Computed values

HgCdMg2Te4(11-20) surface (P3m1), 9.2 Å film; HSE06; surface energy 0.22 J/m2
Mo5W6Nb(001) surface (Immm), 13.4 Å film; HSE06 (remark: doubtful: it includes the strain energy of another functional's geometry); surface energy 3.55 J/m2
Ag2Ca3Ba2(110) surface (C2/m), 12.6 Å film; HSE03 (remark: doubtful: it includes the strain energy of another functional's geometry); surface energy 0.48 J/m2
TaTi3(100) surface (Imm2), 7.0 Å film; SOGGA (remark: doubtful: it includes the strain energy of another functional's geometry); surface energy 2.37 J/m2